Simulation summary

[r2SCAN on r2SCAN+rVV10 geometries] bare (100)-oriented silicon surface with asymmetric dimers in a primitive (2×2) pattern, I atom (bonded to Si, and to Si of the surface) of intact adsorbed SiI4, θ = 0.85 nm⁻² (remark: at best metastable, as a reacted form is lower): Bader charge of I (ground state) = -0.32 e, Bader charge of I (with the core hole, counting its charge) = 0.05 e, adsorbate's gain of Bader electrons with the core hole (which overstates the charge transfer) = 0.42
[DFT (r2SCAN)] Rh [Fm3̄m], interstitial I (Iᵢ) diffusion, path through substitutional I formed by Rh kick-out, highest saddle of the 3D percolating pathway, 12 Rh adjacent to I, host Rh in off-lattice positions: Bader charge of I = 0.28 e, Bader volume of I = 16.7 Å³
[r2SCAN on r2SCAN+rVV10 geometries] hydroxylated monoclinic HfO₂(1̄11) surface (2.3 terminal OH/nm², 2.3 bridging OH/nm²), I atom (in HHfI2O; bonded to Hf) of the adsorbed product of the step O-HfI3* + H2O → O-HfI2(OH)* + HI (earlier: HfI4 binds at O-H and loses I as HI), θ = 0.76 nm⁻² (remark: the product may have lower forms): Bader charge of I (ground state) = -0.59 e, Bader charge of I (with the core hole, counting its charge) = 0.13 e, adsorbate's gain of Bader electrons with the core hole (which overstates the charge transfer) = 0.23
[r2SCAN on r2SCAN+rVV10 geometries] bare monoclinic ZrO2(-111), I atom (in H2ISi; bonded to Si, and to Zr of the surface) of reacted SiH2I2 (split into H2ISi (on O and Zr) and I (on Zr)), coverage 0.75 per nm² (remark: other products may be lower): Bader charge of I (ground state) = -0.57 e, Bader charge of I (with the core hole, counting its charge) = 0.10 e, adsorbate's gain of Bader electrons with the core hole (which overstates the charge transfer) = 0.18
[r2SCAN on r2SCAN+rVV10 geometries] gaseous trifluoroiodomethane (CF3I), I atom (bonded to C), free molecule: Bader charge of I (ground state) = 0.13 e, Bader charge of I (with the core hole, counting its charge) = 0.66 e
[r2SCAN on r2SCAN+rVV10 geometries] pristine Ru(0001), I atom (bonded to 3 Ru of the surface; one of 2 alike) of reacted SiH2I2 (split into Si (on Ru), 2 × H (on Ru) and 2 × I (on Ru)), θ = 0.99 nm⁻² (remark: other products may be lower): Bader charge of I (ground state) = -0.18 e, Bader charge of I (with the core hole, counting its charge) = 0.07 e, adsorbate's gain of Bader electrons with the core hole (which overstates the charge transfer) = 0.80, range of the initial-state I 3d5/2 shifts over the like atoms (highest less lowest) = 0.18 eV
[r2SCAN on r2SCAN+rVV10 geometries] CoSi₂(111) without adsorbates, its outer trilayer consisting of one Co plane between two Si planes, I atom (bonded to Co and Si of the surface) of reacted HI (split into I (on Co and Si) and H (on Co)), θ = 0.91 nm⁻² (remark: other products may be lower): Bader charge of I (ground state) = -0.28 e, Bader charge of I (with the core hole, counting its charge) = 0.07 e, adsorbate's gain of Bader electrons with the core hole (which overstates the charge transfer) = 0.65
[r2SCAN on r2SCAN+rVV10 geometries] a-SiO₂ with OH coverage of 4.1 nm⁻², I atom (bonded to Hf; I-Hf 2.69 Å; one of 2 alike) of intact adsorbed HfI4, θ = 0.69 nm⁻² (remark: one small patch, and a learned potential made the glass; the surface is metastable, as it has a lower form): Bader charge of I (ground state) = -0.49 e, Bader charge of I (with the core hole, counting its charge) = 0.14 e, adsorbate's gain of Bader electrons with the core hole (which overstates the charge transfer) = 0.09, range of the initial-state I 3d5/2 shifts over the like atoms (highest less lowest) = 0.05 eV
[r2SCAN on r2SCAN+rVV10 geometries] hydroxylated α-Al2O3(0001), with 15.3 bridging OH per nm², I atom (bonded to Hf; accepting 2 H bonds from O; one of 4 alike) of intact adsorbed HfI4, coverage 0.73 per nm²: Bader charge of I (ground state) = -0.58 e, Bader charge of I (with the core hole, counting its charge) = 0.07 e, adsorbate's gain of Bader electrons with the core hole (which overstates the charge transfer) = 0.17, range of the initial-state I 3d5/2 shifts over the like atoms (highest less lowest) = 0.16 eV
[r2SCAN on r2SCAN+rVV10 geometries] bare (010) surface of NiSi (space group Pnma, b < a and b < c), I atom (bonded to 2 Ni of the surface) of reacted SiH2I2 (split into SiH2 (on Ni and Si), I (on Ni) and I (on Si)), θ = 0.89 nm⁻² (remark: the thin slab distorts; the surface is metastable, as it has a lower form; other products may be lower): Bader charge of I (ground state) = -0.29 e, Bader charge of I (with the core hole, counting its charge) = 0.04 e, adsorbate's gain of Bader electrons with the core hole (which overstates the charge transfer) = 0.73
[DFT (r2SCAN)] TiN [Fm-3m], I trapped at a vacancy of Ti, I next to 6 N and 4 Ti: Bader charge of I = 0.26 e, Bader volume of I = 17.2 Å³
[r2SCAN on r2SCAN+rVV10 geometries] Mo(110) with one threefold-site O atom per two top-layer Mo atoms (2×1 periodicity), I atom (bonded to 3 Mo of the surface; one of 2 alike) of reacted SiH2I2 (split into SiH2 (on O) and 2 × I (on Mo)), θ = 0.89 nm⁻² (remark: other products may be lower): Bader charge of I (ground state) = -0.34 e, Bader charge of I (with the core hole, counting its charge) = 0.04 e, adsorbate's gain of Bader electrons with the core hole (which overstates the charge transfer) = 0.66, range of the initial-state I 3d5/2 shifts over the like atoms (highest less lowest) = 0.13 eV
[DFT (r2SCAN)] ZnTe [F4̄3m], iodine replacing tellurium at the intrinsic stacking fault on the (111) plane, defect charge of +1: Bader charge of I (on the site nearest the fault plane) = -0.48 e, distance from I to its nearest atom (on the site nearest the fault plane) = 2.892 Å, Bader charge of I (far from the fault) = -0.48 e, distance from I to its nearest atom (far from the fault) = 2.884 Å
[r2SCAN on r2SCAN+rVV10 geometries] pristine NiAl(110), I atom (bonded to Ni and Al of the surface) of reacted SiI4 (split into Si (on Al and Ni) and 4 × I (on Al and Ni)), θ = 1.08 nm⁻² (remark: other products may be lower): Bader charge of I (ground state) = -0.49 e, Bader charge of I (with the core hole, counting its charge) = -0.04 e, adsorbate's gain of Bader electrons with the core hole (which overstates the charge transfer) = 0.70
[DFT (r2SCAN)] ZnO [P6₃mc], I_O at the (0001) I2 stacking fault, defect charge of +1: Bader charge of I (on the site nearest the fault plane) = -0.39 e, distance from I to its nearest atom (on the site nearest the fault plane) = 2.566 Å, Bader charge of I (far from the fault) = -0.40 e, distance from I to its nearest atom (far from the fault) = 2.573 Å
[r2SCAN on r2SCAN+rVV10 geometries] pristine W(110), I atom (bonded to Hf, and to W of the surface; one of 2 alike) of intact adsorbed HfI4, θ = 0.88 nm⁻² (remark: partly dissociated, with a bond stretched by over 18%): Bader charge of I (ground state) = -0.53 e, Bader charge of I (with the core hole, counting its charge) = -0.07 e, adsorbate's gain of Bader electrons with the core hole (which overstates the charge transfer) = 0.74
[r2SCAN on r2SCAN+rVV10 geometries] pristine Ir(111), I atom (bonded to 3 Ir of the surface) of reacted HI (split into I (on Ir) and H (on Ir)), θ = 0.98 nm⁻² (remark: other products may be lower): Bader charge of I (ground state) = 0.07 e, Bader charge of I (with the core hole, counting its charge) = 0.19 e, adsorbate's gain of Bader electrons with the core hole (which overstates the charge transfer) = 0.88
[r2SCAN on r2SCAN+rVV10 geometries] bare Cu(111), I atom (bonded to 3 Cu of the surface; one of 2 alike) of reacted I2 (split into 2 × I (on Cu)), coverage 1.14 per nm² (remark: other products may be lower): Bader charge of I (ground state) = -0.30 e, Bader charge of I (with the core hole, counting its charge) = 0.05 e, adsorbate's gain of Bader electrons with the core hole (which overstates the charge transfer) = 0.68
[r2SCAN on r2SCAN+rVV10 geometries] pristine RuAl(110), I atom (bonded to Si, and to Ru of the surface; one of 2 alike) of intact adsorbed SiH2I2, θ = 1.00 nm⁻² (remark: at best metastable, as a reacted form is lower): Bader charge of I (ground state) = -0.42 e, Bader charge of I (with the core hole, counting its charge) = -0.06 e, adsorbate's gain of Bader electrons with the core hole (which overstates the charge transfer) = 0.75
[r2SCAN on r2SCAN+rVV10 geometries] amorphous Si3N4 with 4.3 NH2 and 4.3 NH per nm², I atom (bonded to Hf; one of 4 alike) of intact adsorbed HfI4, coverage 0.86 per nm² (remark: one small patch, and a learned potential made the glass; the surface is metastable, as it has a lower form; at best metastable, as a reacted form is lower): Bader charge of I (ground state) = -0.57 e, Bader charge of I (with the core hole, counting its charge) = 0.06 e, adsorbate's gain of Bader electrons with the core hole (which overstates the charge transfer) = 0.16, range of the initial-state I 3d5/2 shifts over the like atoms (highest less lowest) = 0.08 eV